Computed values

[r2SCAN meta-GGA] Sr2Pt4CuAl3 (P-4m2, #115), Ni_Cu defect, substituted fraction x = 1/4: DOS near E_F (about ±0.4 eV) = 0.462 states/eV per atom
[HSE06 hybrid DFT] Nb2Ti3C5 (R-3m), neutral C vacancy (site 3 of 3), 40-atom cell: DOS near E_F (about ±0.4 eV) = 0.234 states/eV per atom
[HSEsol] PdAuNiSn2 (P3m1, #156), Bi_Sn defect (next to 3 Ni and 3 Pd), substituted fraction x = 1/12: DOS near E_F (about ±0.4 eV) = 0.260 states/eV per atom
[r2SCAN meta-GGA] ZrTi5C6 (P-3m1, #164): DOS near E_F (about ±0.4 eV) = 0.141 states/eV per atom
[r2SCAN meta-GGA] Ta3Ru4Ga (C2/m): DOS near E_F (about ±0.4 eV) = 0.618 states/eV per atom
[TASK] La2CrNiO6 (R-3, #148): DOS near E_F (about ±0.4 eV) = 0.548 states/eV per atom, spin polarization P close to the Fermi level = 51.24 %, maximum spin magnetic moment on a single atom = 2.492 Bohr magnetons
[optB88-vdW] PtTe (R-3m, #166): DOS near E_F (about ±0.4 eV) = 0.470 states/eV per atom
[r²SCAN+SOC] Au3Ag7In2 (P3m1), Pb substituting for Ag (site 1 of 7), 1 in 28 (remark: doubtful: the cells may differ in a second way, such as a distortion that only some of them made, so their differences needn't come from the stated change): DOS near E_F (about ±0.4 eV) = 0.313 states/eV per atom
[HSEsol] uranium trisilicide (USi3) (Pm-3m, #221), Hf_U defect, with 12.5% hafnium: DOS near E_F (about ±0.4 eV) = 0.455 states/eV per atom
[r²SCAN+SOC] PdIn (Pm-3m, #221), W_In defect, substituted fraction x = 1/16: DOS near E_F (about ±0.4 eV) = 0.445 states/eV per atom
[DFT (PBEsol)] SrMg2AuGa (I4mm, #107): DOS near E_F (about ±0.4 eV) = 0.576 states/eV per atom
[rVV10] NbMoSSe3 (Pmm2, #25), As_S defect, substituted fraction x = 1/4: DOS near E_F (about ±0.4 eV) = 0.605 states/eV per atom
[HSE06 hybrid DFT] KLaTa2O6 (Fm-3m, #225), Sr_K defect, substituted fraction x = 1/4: DOS near E_F (about ±0.4 eV) = 0.243 states/eV per atom
[HISS] La3Cu4P4 (Immm, #71), V_Cu× defect (4-fold site), supercell size: 33 atoms: DOS near E_F (about ±0.4 eV) = 0.274 states/eV per atom
[DFT (PBEsol)] La2PdSi3 (P6/mmm, #191), La_i× defect, supercell size: 24 atoms: DOS near E_F (about ±0.4 eV) = 0.423 states/eV per atom
[optB88-vdW] Ti3Ir2Si3 (Cmcm, #63), V_Ti× defect (10-fold site), supercell size: 48 atoms: DOS near E_F (about ±0.4 eV) = 0.684 states/eV per atom
[DFT (PBEsol)] MgMnSn (P4/nmm, #129), Pb_Sn defect, substituted fraction x = 1/8: DOS near E_F (about ±0.4 eV) = 0.653 states/eV per atom, spin polarization P close to the Fermi level = -22.47 %, net μ_spin per cell = 18.79 Bohr magnetons, maximum spin magnetic moment on a single atom = 2.573 Bohr magnetons
[r2SCAN meta-GGA] La8P4S3 (C2/m, #12), V_La× defect (next to 3 P and 3 S), supercell size: 30 atoms: DOS near E_F (about ±0.4 eV) = 0.499 states/eV per atom
[r2SCAN meta-GGA] Ba2IrO4 (I4/mmm, #139), V_O× defect (next to 1 Ir), supercell size: 35 atoms: DOS near E_F (about ±0.4 eV) = 0.390 states/eV per atom
[DFT (PBEsol)] rock-salt scandium monosulfide (Fm-3m, #225), Ta_Sc defect, substituted fraction x = 1/16: DOS near E_F (about ±0.4 eV) = 0.549 states/eV per atom
[mBEEF] La5Sn3Br (P63/mcm, #193), V_La× defect (7-fold site), supercell size: 36 atoms: DOS near E_F (about ±0.4 eV) = 0.724 states/eV per atom
[r2SCAN meta-GGA] Ca2IrRhAl (Imm2, #44): DOS near E_F (about ±0.4 eV) = 0.433 states/eV per atom, Hill-averaged shear modulus G_H = 39.93 GPa, Young's modulus (Voigt–Reuss–Hill average) = 104.5 GPa, Voigt-Reuss-Hill Poisson ratio ν_VRH = 0.308, v_L (polycrystal) = 4.689 km/s, polycrystalline transverse sound velocity = 2.469 km/s
[r²SCAN+SOC] Sr3SbO6 (R-3, #148), K_Sr defect (site 1 of 2), substituted fraction x = 1/12 (remark: doubtful: the average over energy may be far from the value at the Fermi level itself, and can even change the other way): DOS near E_F (about ±0.4 eV) = 0.855 states/eV per atom
[MS-PBEl] 6H-BaFeO3 (P63/mmc): DOS near E_F (about ±0.4 eV) = 0.216 states/eV per atom, spin polarization P close to the Fermi level = -98.24 %, maximum spin magnetic moment on a single atom = 3.820 Bohr magnetons